Computed values

ScGeSb [P4/nmm] was studied in DFT (PBEsol), where its lowest optical phonon frequency at Γ (imaginary shown as negative) equals 84.58 cm^-1, its phonon-limited basal-plane resistivity at 300 K equals 22.63 μΩ·cm, its e-ph resistivity at 300 K (I ∥ c) equals 73.81 μΩ·cm, its electron-phonon coupling constant λ equals 0.730 and its mean free path l_e of conduction electrons at 300 K equals 4.169 nm.
Within r2SCAN meta-GGA, trigonal SrVAsO6 [P312] is found to have a lowest optical phonon frequency at Γ (imaginary shown as negative) of -74.99 cm^-1.
Within DFT (PBEsol), tetragonal ordered MgS0.8Te0.2 [I-4m2] ((001) in-plane biaxial strain of +1%) is found to have a lowest optical phonon frequency at Γ (imaginary shown as negative) of 49.26 cm^-1, a mean clamped-ion dielectric constant of 4.551, a static refractive index n(0) averaged over directions of 2.133 and a birefringence n_∥ − n_⊥ relative to the optic axis of -0.004.
Li4OBr2 [I4/mmm] (+0.75% uniaxial strain along [110]) was studied in HSE06 hybrid DFT, where its lowest optical phonon frequency at Γ (imaginary shown as negative) equals 84.21 cm^-1.
hexagonal Ti6InBi [P-6m2] was studied in HSE06 hybrid DFT, where its lowest optical phonon frequency at Γ (imaginary shown as negative) equals 81.00 cm^-1.
Within r2SCAN meta-GGA, tetragonal MgCu2PbTe4 [I-42m] is found to have a lowest optical phonon frequency at Γ (imaginary shown as negative) of 43.82 cm^-1.
Within WC, tetragonal BaLi2Se2 [I4/mmm] is found to have a lowest optical phonon frequency at Γ (imaginary shown as negative) of 69.61 cm^-1.
Within r2SCAN meta-GGA, trigonal Cs3NaMoWO8 [P3m1] ((0001) in-plane biaxial strain of +0.5%) is found to have a lowest optical phonon frequency at Γ (imaginary shown as negative) of 31.81 cm^-1, a mean clamped-ion dielectric constant of 2.708, a static refractive index n(0) averaged over directions of 1.645 and a birefringence n_∥ − n_⊥ relative to the optic axis of 0.032.
Within PET-OMat-S (machine-learned potential), Y2In [P63/mmc] is found to have a lowest optical phonon frequency at Γ (imaginary shown as negative) of 60.44 cm^-1.
Within r2SCAN meta-GGA, orthorhombic YWO4 [Cmmm] ((001) in-plane biaxial strain of -1%) is found to have a lowest optical phonon frequency at Γ (imaginary shown as negative) of -43.15 cm^-1.
Within r2SCAN meta-GGA, tetragonal Cs2AuCdI [P4/nmm] (at 8 gigapascals) is found to have a lowest optical phonon frequency at Γ (imaginary shown as negative) of 21.00 cm^-1.
Within rVV10, monoclinic CoSn2I6 [C2/m] is found to have a lowest optical phonon frequency at Γ (imaginary shown as negative) of 15.90 cm^-1.
Within MACE-MPA-0 (machine-learned potential), FeNi5 [P-62m] is found to have a lowest optical phonon frequency at Γ (imaginary shown as negative) of 144.2 cm^-1.
rhombohedral ordered Hg0.5Zn0.5S [R3m] was studied in r2SCAN meta-GGA, where its lowest optical phonon frequency at Γ (imaginary shown as negative) equals 18.19 cm^-1.
tetragonal Ag2MnPbS4 [I-42m] was studied in DFT (PBEsol), where its lowest optical phonon frequency at Γ (imaginary shown as negative) equals 32.39 cm^-1.
wurtzite CdTe [P63mc] was studied in DFT (PBEsol), where its lowest optical phonon frequency at Γ (imaginary shown as negative) equals 26.37 cm^-1.
hexagonal RuNi2Cu [P-6m2] ((11-20) in-plane biaxial strain of +0.5%) was studied in DFT (PBEsol), where its lowest optical phonon frequency at Γ (imaginary shown as negative) equals 96.09 cm^-1.
hexagonal BaLaCu4 [P6/mmm] (with the lattice vectors of BaLaZn4) was studied in r2SCAN meta-GGA, where its lowest optical phonon frequency at Γ (imaginary shown as negative) equals 34.66 cm^-1, its phonon-limited basal-plane resistivity at 300 K equals 47.69 μΩ·cm, its e-ph resistivity at 300 K (I ∥ c) equals 325.8 μΩ·cm, its electron-phonon coupling constant λ equals 0.828 and its mean free path l_e of conduction electrons at 300 K equals 2.782 nm.
tetragonal InSn [P4/mmm] (-2% [100] uniaxial strain) was studied in optPBE-vdW (remark: doubtful: the k-mesh, or the interpolation on it, may be too coarse), where its lowest optical phonon frequency at Γ (imaginary shown as negative) equals 24.93 cm^-1.
Within EAM (force field), rhombohedral TiTa4 [R-3m] ((0001) in-plane biaxial strain of -1.2%) is found to have a lowest optical phonon frequency at Γ (imaginary shown as negative) of 105.6 cm^-1.
monoclinic Zr3S3SeTe2 [Cm] (under biaxial strain of +3% in the (001) plane, other dimensions fixed) was studied in rVV10, where its lowest optical phonon frequency at Γ (imaginary shown as negative) equals 33.24 cm^-1.
Within CHGNet 0.3.0 (machine-learned potential), AlB2-type magnesium diboride (+1.5% shear deformation between [1-100] and [11-20]) is found to have a lowest optical phonon frequency at Γ (imaginary shown as negative) of 214.7 cm^-1.
Within DFT (PBEsol), rhombohedral Mg2Zn2Se3Te [R3m] is found to have a lowest optical phonon frequency at Γ (imaginary shown as negative) of 36.70 cm^-1.
Ge5Si [P-3m1] was studied in DFT (PBEsol), where its lowest optical phonon frequency at Γ (imaginary shown as negative) equals 40.18 cm^-1, its direction-averaged lattice contribution to the thermal conductivity at 300 K equals 35.14 W m-1 K-1, its basal-plane (⊥ c) lattice thermal conductivity at T = 300 K equals 40.58 W m-1 K-1 and its average lattice thermal conductivity of the isotopically pure crystal at 300 K equals 39.54 W m-1 K-1.